Within DFT-PBEsol, TaNb₅N₁₀ (No. 8) is found to have a mixing enthalpy with respect to Cmcm Ta₃N₅ and Cmcm Nb₃N₅ of 1.083 meV per atom and a directionally averaged hole effective mass (harmonic mean) of 0.545 m0.